{"compound": "tungsten digermanide", "space_group": "I4/mmm", "system": "(100)-oriented surface, 6.6 Å slab", "method": "r2SCAN meta-GGA", "surface energy [J/m²]": 2.13}
{"compound": "trilithium nitride", "space_group": "P6/mmm", "system": "Pb_Li center (6-fold site), substituted fraction x = 1/24", "method": "DFT (PBEsol)", "substitution energy [eV]": 2.15}